First-principles data

orthorhombic intermetallic BaIrAl3 (Imma, #74); r2SCAN meta-GGA; magnitude of the Ir quadrupole coupling constant: 244 MHz; max. NQR freq. (Ir): 138 MHz
hexagonal intermetallic Sc2Ir3Ga (P63/mmc, #194); r2SCAN meta-GGA; magnitude of the Ir quadrupole coupling constant: 568 MHz; max. NQR freq. (Ir): 310 MHz
Ca3CuAu (C2/m); r2SCAN meta-GGA; magnitude of the Au quadrupole coupling constant: 185 MHz; max. NQR freq. (Au): 93.2 MHz
hexagonal intermetallic CaIr2Al9 (P6/mmm, #191); r2SCAN meta-GGA; magnitude of the Ir quadrupole coupling constant: 85.5 MHz; max. NQR freq. (Ir): 42.7 MHz
triclinic intermetallic La3RuIn (P-1, #2); r2SCAN meta-GGA; magnitude of the In quadrupole coupling constant: 104 MHz; max. NQR freq. (In): 16.8 MHz
orthorhombic intermetallic CoIr (Pmma, #51); r2SCAN meta-GGA; magnitude of the Ir quadrupole coupling constant: 167 MHz; max. NQR freq. (Ir): 87.2 MHz
hexagonal barium osmium hydride (BaOsH9) (P63/mmc, #194); r2SCAN meta-GGA; magnitude of the Os quadrupole coupling constant: 45.7 MHz; max. NQR freq. (Os): 22.9 MHz
La2Ni4AuAs3 (P-4m2); r2SCAN meta-GGA; magnitude of the Au quadrupole coupling constant: 167 MHz; max. NQR freq. (Au): 83.6 MHz
tetragonal intermetallic HfRuPtAl (I-4m2, #119); r2SCAN meta-GGA; magnitude of the Ru quadrupole coupling constant: 24.9 MHz; max. NQR freq. (Ru): 7.46 MHz; V_zz at the Pt nucleus: 10.4 ×10²¹ V/m²; EFG asymmetry (Pt): 0.00
hexagonal intermetallic SrAu3Ga (P63/mmc, #194); r2SCAN meta-GGA; magnitude of the Au quadrupole coupling constant: 349 MHz; max. NQR freq. (Au): 176 MHz
Ti2MnFeIr2Al2 (P-4m2); r2SCAN meta-GGA; magnitude of the Mn quadrupole coupling constant: 0.655 MHz; max. NQR freq. (Mn): 0.197 MHz
CaAu2 (Imma); r2SCAN meta-GGA; magnitude of the Au quadrupole coupling constant: 260 MHz; max. NQR freq. (Au): 131 MHz